Calculated properties

Calculations on C49 ZrSi2(001) with a flat, clean surface (primitive surface cell) with DFT (r2SCAN) yield a change in the topmost interlayer distance, relative to its unrelaxed value of -3.5 %.

Calculations on Al-terminated C15 Al2Ca(100) with a flat, clean surface (primitive surface cell) with DFT (r2SCAN) yield a change in the topmost interlayer distance, relative to its unrelaxed value of -32.1 %.

With DFT (r2SCAN), we obtain for hcp Ru(11-20) with a flat, clean surface (simulation cell covering 80 Å² of surface) a change in the topmost interlayer distance, relative to its unrelaxed value of -7.1 %.

With DFT (r2SCAN), we obtain for clean, atomically flat fcc Rh(100) (smallest surface unit cell) a change in the topmost interlayer distance, relative to its unrelaxed value of -4.2 %.

With DFT (r2SCAN), we obtain for clean, atomically flat fcc Ir(110) (simulation cell covering 125 Å² of surface) a change in the topmost interlayer distance, relative to its unrelaxed value of -13.9 %.

With DFT (r2SCAN), we obtain for clean, atomically flat fcc Al(100) (simulation cell covering 128 Å² of surface) a change in the topmost interlayer distance, relative to its unrelaxed value of 0.9 %.

With DFT (r2SCAN), we obtain for P63/mmc Al3Ir(11-20) with a flat, clean surface (primitive surface cell) a change in the topmost interlayer distance, relative to its unrelaxed value of 0.7 %.

Calculations on Al-terminated θ-CuAl2(100) with a flat, clean surface (slab cut with (Al) as the second layer, 1.09 Å beneath the top one, surface area per cell 115 Å²) with DFT (r2SCAN) (remark: the bare face reconstructs in this cell) yield a change in the topmost interlayer distance, relative to its unrelaxed value of -24.2 %.

Calculations on MnP-type IrSi(101), Si termination, smooth bare surface (cut with its top layer 0.52 Å above the next (Si) layer, termination variant 1, primitive surface cell) with DFT (r2SCAN) yield a change in the topmost interlayer distance, relative to its unrelaxed value of -16.6 %.

With DFT (r2SCAN), we obtain for Al/Zr-terminated D023 Al3Zr(110) with a flat, clean surface (smallest surface unit cell) a change in the topmost interlayer distance, relative to its unrelaxed value of -3.9 %.

With DFT (r2SCAN), we obtain for a smooth, adsorbate-free (211)-oriented BCC Mo surface (simulation cell covering 146 Å² of surface) a change in the topmost interlayer distance, relative to its unrelaxed value of -16.6 %.

With DFT (r2SCAN), we obtain for Pmmn Cu3Al(100) with a flat, clean surface (92 Å² surface cell, with the a axis shorter than b) a change in the topmost interlayer distance, relative to its unrelaxed value of 0.6 %.

Calculations on Mo-terminated A15 Mo3Al(100) with a flat, clean surface (smallest surface unit cell) with DFT (r2SCAN) yield a change in the topmost interlayer distance, relative to its unrelaxed value of -13.3 %.

With DFT (r2SCAN), we obtain for pristine Al-terminated (0001) surface of R-3c Al5Mo (smallest surface unit cell) a change in the topmost interlayer distance, relative to its unrelaxed value of 5.0 %.

Calculations on clean, atomically flat fcc Cu(310) (smallest surface unit cell) with DFT (r2SCAN) yield a change in the topmost interlayer distance, relative to its unrelaxed value of -10.6 %.